With r2SCAN meta-GGA, we obtain for C substituting for N (site 7 of 8) in GeSi5N8 (space group Pm) (1 in 16) a net spin moment of the cell of 0.999 μB and a largest spin moment on one atom of 0.387 μB.
With PBE+D3(BJ), we obtain for a neutral vacant Cs site (VCs) in monoclinic caesium dihydrogen phosphate (space group P21/m) (32-atom host supercell) a net spin moment of the cell of 1 μB and a largest spin moment on one atom of 0.071 μB.
Calculations on Cl substituting for O (site 1 of 2) in Cs3TaO8 (space group I-42m) (1 in 16) with DFT-LDA yield a net spin moment of the cell of 1 μB and a largest spin moment on one atom of 0.303 μB.
Calculations on N substituting for O (NO) in tetragonal ORbTl (space group P4/nmm) (site fraction 1/8) with PBE+D4 (remark: doubtful) yield a net spin moment of the cell of 1 μB.
Calculations on a neutral vacant In site (VIn) in rhombohedral AlInO3 (space group R3c) (40-atom host supercell) with DFT (PBE) yield a net spin moment of the cell of 3 μB and a largest spin moment on one atom of 0.416 μB.
Calculations on a neutral vacant Ba site (VBa) (6-fold site) in rhombohedral barium hypomanganate (space group R-3m) (26-atom host supercell) with DFT (PBEsol) yield a net spin moment of the cell of 6 μB and a largest spin moment on one atom of 1.479 μB.
Calculations on As substituting for Se (AsSe) (site 3 of 6) in trigonal MoS2Se6W3 (space group P3m1) (4.17% As doping) with PBE+D3(BJ) (remark: doubtful: the moment doesn't fit the electron count, so bands are partly filled on this k-mesh) yield a net spin moment of the cell of 0.627 μB and a largest spin moment on one atom of 0.075 μB.
With DFT (PBEsol), we obtain for C substituting for N (next to 3 Ge) in Sn3Ge3N8 (space group R3) (1 in 16) a net spin moment of the cell of 1 μB and a largest spin moment on one atom of 0.355 μB.
With WC, we obtain for the neutral H interstitial (H_i) in monoclinic CdMg6O8Zn (space group P2/m) (32-atom host supercell) (remark: doubtful) a net spin moment of the cell of 0.119 μB and a largest spin moment on one atom of 0.028 μB.
Calculations on Se substituting for I (SeI) in tetragonal BrIRb2 (space group P4/mmm) (site fraction 1/8) with PW91 yield a net spin moment of the cell of 1 μB and a largest spin moment on one atom of 0.887 μB.
With DFT (PBEsol), we obtain for a neutral vacant S site (VS) (4-fold site) in rhombohedral copper chromium disulfide (space group R3m) (28-atom host supercell) a net spin moment of the cell of 21 μB and a largest spin moment on one atom of 2.890 μB.
Calculations on a neutral vacant Cd site (VCd) in wurtzite cadmium(II) selenide (space group P63mc) (36-atom host supercell) with DFT-LDA (remark: doubtful) yield a net spin moment of the cell of 0.434 μB and a largest spin moment on one atom of 0.082 μB.
Calculations on a neutral vacant Si site (VSi) (site 3 of 3) in rhombohedral C6Si5Zr (space group R3) (24-atom host supercell) with DFT (PBE) (remark: doubtful: the moment doesn't fit the electron count, so bands are partly filled on this k-mesh) yield a net spin moment of the cell of 1.85 μB and a largest spin moment on one atom of 0.302 μB.
With DFT (PBEsol), we obtain for Ca substituting for La (CaLa) (next to 7 Br and 2 Cl) in monoclinic Br2ClLa (space group Pm) (25% Ca doping) (remark: doubtful: the moment doesn't fit the electron count, so bands are partly filled on this k-mesh) a net spin moment of the cell of 0.879 μB and a largest spin moment on one atom of 0.218 μB.
Calculations on Nb substituting for Ti (NbTi) (site 2 of 3) in trigonal C2SiTi (space group P3m1) (site fraction 1/9) with DFT-LDA (remark: doubtful: the moment doesn't fit the electron count, so bands are partly filled on this k-mesh) yield a net spin moment of the cell of 0.672 μB and a largest spin moment on one atom of 0.115 μB.
With DFT (PBEsol), we obtain for As substituting for S (AsS) in wurtzite magnesium monosulfide (2.78% As doping) a net spin moment of the cell of 1.002 μB and a largest spin moment on one atom of 0.300 μB.
Calculations on a neutral O vacancy (next to 1 W) in WO3 (space group P4/nmm) (32-atom cell) with DFT (PBE) (remark: doubtful) yield a net spin moment of the cell of 0.444 μB and a largest spin moment on one atom of 0.063 μB.
With r2SCAN meta-GGA, we obtain for Fe substituting for Zn (FeZn) in tetragonal MgO3Zn2 (space group I-4m2) (biaxial ε∥ = -2.4% on (001), doping level 1/18) (remark: doubtful: the moment doesn't fit the electron count, so bands are partly filled on this k-mesh) a net spin moment of the cell of 4.198 μB and a largest spin moment on one atom of 3.305 μB.
Calculations on a neutral vacant Ga site (VGa) in zinc-blende gallium monoarsenide (32-atom host supercell) with DFT (PBEsol) (remark: doubtful: the moment doesn't fit the electron count, so bands are partly filled on this k-mesh) yield a net spin moment of the cell of 1.65 μB and a largest spin moment on one atom of 0.085 μB.
Calculations on In substituting for Si (InSi) in beta-trisilicon tetranitride (site fraction 1/12) with DFT (PBE) (remark: doubtful: the moment doesn't fit the electron count, so bands are partly filled on this k-mesh) yield a net spin moment of the cell of 0.671 μB and a largest spin moment on one atom of 0.126 μB.
Calculations on O substituting for F (OF) in cubic perovskite caesium cadmium fluoride (space group Pm-3m) (16.7% O doping) with DFT (PBE) yield a net spin moment of the cell of 1 μB and a largest spin moment on one atom of 0.519 μB.
With r2SCAN meta-GGA, we obtain for Ge substituting for Sn (GeSn) in LiNbO3-type manganese metastannate (site fraction 1/8) a net spin moment of the cell of 0.009 μB and a largest spin moment on one atom of 4.078 μB.
Calculations on Ir substituting for Nb (IrNb) in rhombohedral potassium metaniobate (space group R3m) (site fraction 1/9) with DFT-LDA yield a net spin moment of the cell of 2 μB and a largest spin moment on one atom of 0.940 μB.
Calculations on a neutral Al-on-Mo antisite defect (AlMo) in trigonal caesium aluminium molybdate (space group P-3m1) (36-atom host supercell) with r2SCAN meta-GGA yield a net spin moment of the cell of 3 μB and a largest spin moment on one atom of 0.884 μB.
Calculations on S substituting for I (SI) in a sheet of zinc(II) iodide (site fraction 1/24) with DFT-LDA yield a net spin moment of the cell of 1 μB and a largest spin moment on one atom of 0.632 μB.
With DFT (PBEsol), we obtain for a neutral vanadium-on-Sr antisite defect in tetragonal O6ScSr2V (space group I4/m) (30-atom host supercell) a net spin moment of the cell of 3 μB.
Calculations on a neutral vacant P site (VP) (site 3 of 5) in monoclinic Al4GaP5 (space group Cm) (30-atom host supercell) with DFT (PBE) (remark: doubtful: the moment doesn't fit the electron count, so bands are partly filled on this k-mesh) yield a net spin moment of the cell of 0.750 μB and a largest spin moment on one atom of 0.073 μB.
Calculations on Si substituting for As (SiAs) (site 3 of 3) in a sheet of AsGe2P (16.7% Si doping) with r2SCAN meta-GGA yield a net spin moment of the cell of 1 μB and a largest spin moment on one atom of 0.228 μB.
With RPBE, we obtain for a neutral vacant Zn site (VZn) (site 2 of 2) in orthorhombic CdS2Se2Zn3 (space group Cmm2) (32-atom host supercell) (remark: doubtful: the moment doesn't fit the electron count, so bands are partly filled on this k-mesh) a net spin moment of the cell of 0.888 μB and a largest spin moment on one atom of 0.265 μB.
With DFT-LDA, we obtain for a neutral Mg-on-Ge antisite in Mg2TiGeO6 (space group R3) (40-atom cell) a net spin moment of the cell of 2 μB and a largest spin moment on one atom of 0.263 μB.
With DFT (PBEsol), we obtain for Ni substituting for Zn (NiZn) (site 1 of 2) in trigonal CdMgO4Zn2 (space group P3m1) (site fraction 1/8) a net spin moment of the cell of 2.063 μB and a largest spin moment on one atom of 1.548 μB.
Calculations on a neutral W vacancy in WMoS4 (space group P-6m2) (under +3% of biaxial strain in the (0001) plane, 24-atom cell) with HSE03 yield a net spin moment of the cell of 0.000 μB and a largest spin moment on one atom of 0.000 μB.